formula	symmetry	theory	remark	result
Pd₃MgO₆ (palladium magnesium oxide)	Cmmm	PBEsol	doubtful	orientationally averaged effective hole mass (harmonic average) 1.370 mₑ
BaSrMgP₂ (barium strontium magnesium phosphide)	Cm	r2SCAN+D4	-	orientationally averaged effective hole mass (harmonic average) 0.587 mₑ; highest phonon frequency at q = 0 for the cell used in the calculation 312.5 1/cm
LiAgMoO4	I-4	LDA	doubtful	orientationally averaged effective hole mass (harmonic average) 2.977 mₑ
Rb2NaTiOF5	I4mm	PBEsol	doubtful	orientationally averaged effective hole mass (harmonic average) 3.998 mₑ
Al₅P₃As₂	Cm	optB86b-vdW	-	orientationally averaged effective hole mass (harmonic average) 0.346 mₑ
Cs2AuCl	R-3m	WC	doubtful	orientationally averaged effective hole mass (harmonic average) 3.167 mₑ
ScAlO₃ (scandium aluminum oxide)	R3̄c	LDA	-	orientationally averaged effective hole mass (harmonic average) 0.923 mₑ
CsNaY₂Se₄ (cesium sodium yttrium selenide)	P6̄m2	PBEsol	-	orientationally averaged effective hole mass (harmonic average) 0.605 mₑ; arithmetic mean of the Voigt and Reuss shear moduli 21.15 GPa; Young's modulus (Voigt–Reuss–Hill average) 53.93 GPa; stiffness matrix element C11 75.44 GPa; stiffness matrix element C12 24.04 GPa